DFT results

ordered Mg0.5Zn0.5O [P-6m2, #187], +0.8% strain applied along the [0001] axis by rigid-ion Morse (force field) -> lowest zone-center optical phonon frequency (negative if imaginary) 220.6 cm-1